First-principles data

GGA-PBEsol predicts that a two-dimensional (2D) nanosheet of BaIn2Te4 has an ionization potential of 5.7 eV.

PBEsol+D3(BJ) gives a two-dimensional (2D) nanosheet of Zn2PCl (remark: doubtful) an ionization potential of 3.8 eV.

GGA-PBEsol predicts that a two-dimensional (2D) nanosheet of ZrSnS4 has an ionization potential of 6.6 eV.

GGA-PBEsol gives a two-dimensional (2D) nanosheet of MgZnCl4 an ionization potential of 7.8 eV.